Simulation summary

- MnFeRe2O8 in P1: r²SCAN+U calculated smallest direct band-gap energy E_g,dir 0.69 eV
- ZrCl4 in P2/c: HSE06 calculated band gap 4.93 eV
- Cs3Na2Ni2F12 in Cm: r²SCAN+U (remark: the magnetic order is undecided) maximum local moment m_max 0.90 μ_B, net magnetization 0.04 T, ferromagnetic stabilization energy relative to the lowest competing magnetic order 0.0 meV per magnetic atom
- Hg3O2I in C2/m: HSE06 calculated smallest direct band-gap energy E_g,dir 1.80 eV
- Ra3Ba5Pb4 in Pm: r²SCAN+rVV10 heat of formation -0.71 eV atom⁻¹
- Li4FeSb2 in P-4m2: r²SCAN theoretical density 4.25 g/cm³, energy above the convex hull of competing phases 155 meV per atom, cohesive energy per atom 2.71 eV atom⁻¹, DOS(E_F) 0.07 per eV per atom
- SrAlRuO5 in C2/c: r²SCAN maximum local moment m_max 1.41 μ_B, net magnetization 0.00 T, ferromagnetic stabilization energy relative to the lowest competing magnetic order -138 meV per magnetic atom
- Ac2ThSnSe3 in Cc: r²SCAN+rVV10 heat of formation -1.79 eV atom⁻¹
- Pb4SnTe5 in R-3m: r²SCAN+rVV10 heat of formation -0.45 eV atom⁻¹
- KNaCaSn in P-3m1: HSE06 calculated band gap 0.18 eV
- K3Fe2S4 in P1: r²SCAN maximum local moment m_max 3.37 μ_B, net magnetization 0.00 T, ferromagnetic stabilization energy relative to the lowest competing magnetic order -185 meV per magnetic atom
- InAlSb2 in I-42d: r²SCAN+rVV10 magnetic moment 0.00 Bohr magnetons per atom
- ZrCrB4 in Cmmm: r²SCAN maximum local moment m_max 1.30 μ_B, net magnetization 0.00 T, magnitude of the spin polarisation P at the Fermi energy 0.0 %, ferromagnetic stabilization energy relative to the lowest competing magnetic order -27 meV per magnetic atom
- ThZr5Cd2 in P4/mmm: r²SCAN+rVV10 heat of formation -0.03 eV atom⁻¹
- Sr3CaO4 in Pm-3m: AFQMC on cohesion (against r²SCAN+rVV10) AFQMC correction to the cohesive energy -0.23 eV atom⁻¹
- La2Pt2AsP in P-3m1: r²SCAN incompressibility 116 GPa